Simulation summary

Task: estimate the GGA-PBEsol result for fluorite-type Ga2Pt (lattice parameters set to PtAl2 values).
Answer: electronic density of states near the Fermi level (within about 0.2 eV) 0.367 states/eV per atom, mean Fermi speed 10.92 10⁵ m/s, VRH shear modulus G 23.76 GPa, polycrystalline Young's modulus (Hill) 67.54 GPa, elastic stiffness coefficient c11 165.6 GPa and elastic stiffness coefficient c12 131.7 GPa

Task: estimate the r2SCAN+D3(BJ)-ATM result for PtHfS2Se2 (P2/m).
Answer: direction-averaged hole mass m_h (harmonic mean) 0.605 m0

Task: estimate the PBE+D3(BJ) result for Ga2CaAs2 (R-3m) (remark: without LO-TO splitting).
Answer: top zone-centre optical mode 281 cm⁻¹

Task: estimate the MACE-MPA-0 (machine-learned potential) result for Na2HgSiO4 (C2221).
Answer: VRH shear modulus G 19.88 GPa, polycrystalline Young's modulus (Hill) 53.95 GPa, Hill-averaged Poisson ratio 0.357, speed of sound (longitudinal, polycrystalline) 4.380 km/s, polycrystalline transverse sound velocity 2.067 km/s and elastic Debye temperature θ_D 280.1 K

Task: estimate the PBE+rVV10L result for CoMn (P4/mmm) (lattice parameters set to MnPd values).
Answer: electronic density of states near the Fermi level (within about 0.4 eV) 1.589 states/eV per atom, spin polarization near E_F -56.16 % and largest local spin magnetic moment μ_spin 3.582 μ_B

Q: What does r²SCAN give for 1T-TiSe2 ((0001)-plane biaxial strain: -1.5%)?
A: The electronic density of states near the Fermi level (within about 0.2 eV) is 0.261 states/eV per atom and the mean Fermi speed is 4.317 10⁵ m/s.

Task: estimate the LDA result for AuFeC2O6 (R-3) (remark: not the ground state).
Answer: unit-cell edge length a 4.765 angstrom, cell length c 15.43 angstrom, density ρ 6.122 g/cc and average nearest-neighbor distance ⟨d_NN⟩ 1.467 angstrom

Q: What does r²SCAN give for YLuPBi (R3m)?
A: The electronic density of states near the Fermi level (within about 0.2 eV) is 0.208 states/eV per atom and the mean Fermi speed is 6.184 10⁵ m/s.

Q: What does r²SCAN give for ordered Hf0.4Ti0.6N (C2/m) (+1.5% strain applied along the [001] axis)?
A: The average volume per atom is 11 Å^3/atom.

Task: estimate the GGA-PBEsol result for ZrSiO4 (Cmmm) (lattice parameters set to ZrTiO4 values).
Answer: computed electronic band gap 1.2 eV
Measurements on unstrained ZrSiO4 (phase not stated) find a band gap of 6.5 eV.

Task: estimate the GGA-PBE result for ordered SnSe0.25Te0.75 (R-3m).
Answer: density ρ 6.162 g/cc, average nearest-neighbor distance ⟨d_NN⟩ 3.143 angstrom, unit-cell edge length a 4.471 angstrom, cell length c 43.73 angstrom and average nearest-neighbor distance at the 6-coordinate Sn site 3.161 angstrom

Q: What does rVV10 give for a two-dimensional crystal of AgF2?
A: The workfunction is 7.1 eV.

Task: estimate the HSE06@PBE result for ordered InGa0.5Al0.5O3 (P-6m2) ((0001)-plane biaxial strain: -1.5%).
Answer: computed electronic band gap 3.3 eV

Task: estimate the GGA-PBEsol result for rutile-type RuO2 (external pressure of 3 GPa).
Answer: volume change -1.047 %

Task: estimate the GGA-PBEsol result for VNbN2 (Cm).
Answer: density ρ 7.456 g/cc, average nearest-neighbor distance ⟨d_NN⟩ 2.100 angstrom, unit-cell edge length a 9.828 angstrom, lattice constant b 5.674 angstrom, cell length c 7.368 angstrom and lattice angle β of the conventional cell 131.8 degrees

Task: estimate the LDA (VWN) result for MoNbN2I2 (P-6m2).
Answer: electronic density of states near the Fermi level (within about 0.2 eV) 0.703 states/eV per atom